## AgAlO2 (space group P63/mmc)
PBE results
calculated smallest direct gap: 2.694 eV

## tetragonal Cd2Co3Ni3C2 (space group #115)
PET-OMat-S (machine-learned potential) results
elastic constant C44: 59.76 GPa

## rhombohedral Ni4AgCuSn2 (space group #166), -0.75% biaxial strain in the (10-10) plane
PBE results
volume: 14.1 Å³ per atom

## CdHgZn2S4 (space group P3m1), +3% biaxial strain in the (0001) plane
PBEsol+D3(BJ) results
volume: 22.6 Å³ per atom